First-principles data

When ZnSb2S (#160) is calculated with rVV10, the formation enthalpy is -0.30 eV/atom.
When Pd2Ti (#139) is calculated with DFT (LDA), the formation enthalpy is -0.65 eV/atom.
When V4C2AsSe (P-6m2) is calculated with AM05 (remark: doubtful: it includes the strain energy of another functional's geometry), the formation enthalpy is -0.63 eV/atom.
We ran WC on In2AlNAs2 (I-4m2) (remark: doubtful: it includes the strain energy of another functional's geometry) and found that its formation enthalpy is -0.08 eV/atom.
When AlHfNi6 (#187) is calculated with rev-vdW-DF2, the formation enthalpy is -0.45 eV/atom.
We ran hybrid DFT (HSE06) on double perovskite WZnBa2O6 and found that its formation enthalpy is -2.50 eV/atom.
We ran DFT (r2SCAN) on LiBa2AgBi2 (P-6m2) and found that its formation enthalpy is -0.92 eV/atom.
We ran OFR2 on CuAgRhTa (#216) and found that its formation enthalpy is 0.10 eV/atom.
We ran PET-MAD-S 1.6+D3(BJ) (machine-learned potential) on PN2Cl5 (#1) and found that its formation enthalpy is -0.60 eV/atom.
We ran rVV10 on ordered In0.5Ga0.5S0.75Se0.25 (#160) and found that its formation enthalpy is -0.62 eV/atom.
When Be2BaPAs (#107) is calculated with DFT (r2SCAN), the formation enthalpy is -0.81 eV/atom.
When Ta6CN5 (Amm2) is calculated with PET-MAD-S 1.6 (machine-learned potential), the formation enthalpy is -1.15 eV/atom.
We ran SG4 on ordered In0.25Ga0.75As (#215) and found that its formation enthalpy is -0.22 eV/atom.
When ZnYP (#187) is calculated with SevenNet-0 (machine-learned potential), the formation enthalpy is -0.80 eV/atom.
We ran DFT (r2SCAN) on RhMn4Ta (#216) and found that its formation enthalpy is 0.13 eV/atom.
We ran revTPSS on Sc2Te3 (#11) (remark: doubtful: it includes the strain energy of another functional's geometry) and found that its formation enthalpy is -1.28 eV/atom.
We ran AM05 on CuZrMg (#129) and found that its formation enthalpy is -0.07 eV/atom.
We ran MS-PBEl on PdHf2Te3Se3 (#146) (remark: doubtful: it includes the strain energy of another functional's geometry) and found that its formation enthalpy is -0.80 eV/atom.
We ran PET-OMat-S (machine-learned potential) on Cd2Co3B2 (#65) and found that its formation enthalpy is 0.02 eV/atom.
When PdPtHf4 (#123) is calculated with DFT (r2SCAN), the formation enthalpy is -0.66 eV/atom.
We ran hybrid DFT (HSE06) on Cs2GeCl5I (#107) and found that its formation enthalpy is -1.41 eV/atom.
We ran hybrid DFT (HSE06) on ordered In0.25Ga0.75As0.25Sb0.75 (#160) and found that its formation enthalpy is -0.24 eV/atom.
When Hf3InN (Pm-3m) is calculated with vdW-DF-cx, the formation enthalpy is -0.90 eV/atom.
We ran N12 on ZnCaPH (#166) and found that its formation enthalpy is -0.59 eV/atom.
We ran PET-OMat-S (machine-learned potential) on AgPdRhZr (#47) and found that its formation enthalpy is -0.57 eV/atom.
We ran DFT (r2SCAN) on ordered In0.5Al0.5P0.5Sb0.5 (#25) and found that its formation enthalpy is -0.35 eV/atom.
When ZnNiHf4 (#65) is calculated with BLYP (remark: doubtful: it includes the strain energy of another functional's geometry), the formation enthalpy is -0.24 eV/atom.
When HfLi2O3 (#65) is calculated with WC, the formation enthalpy is -2.95 eV/atom. In experiments on HfLi2O3 (monoclinic, C2/c), the formation enthalpy is -1774 kJ/mol (298 K).
We ran SCAN+rVV10 on WVS2Se2 (#8) (remark: doubtful: it includes the strain energy of another functional's geometry) and found that its formation enthalpy is -0.79 eV/atom.
We ran MACE-MPA-0 (machine-learned potential) on CdHg2BeS4 (Cm) and found that its formation enthalpy is -0.43 eV/atom.
We ran optB88-vdW on TaNb3PN3 (Cm) (remark: doubtful: it includes the strain energy of another functional's geometry) and found that its formation enthalpy is -1.21 eV/atom.
We ran r2SCAN+D3(BJ) on Ta2BaO6 (#12) (remark: doubtful: it includes the strain energy of another functional's geometry) and found that its formation enthalpy is -3.23 eV/atom.